[r2SCAN, with a core hole] KRh₂P₂ (I4/mmm, No. 139), element: Rh: mean Rh 3d5/2 core-level binding energy from core-hole calculations = 308.30 eV, largest Rh 3d5/2 core-level shift between any two sites = 0.00 eV